WC run on orthorhombic Ni2Co3Gd (Cmmm) (remark: not the ground state; doubtful: it includes the strain energy of another functional's geometry) finished: ΔH_mix relative to GdNi5 (P6/mmm) and GdCo5 (P6/mmm) = 26.00 meV atom⁻¹
WC run on orthorhombic NiCo4Gd (Cmmm) (remark: doubtful: it includes the strain energy of another functional's geometry) finished: ΔH_mix relative to GdNi5 (P6/mmm) and GdCo5 (P6/mmm) = 3.395 meV atom⁻¹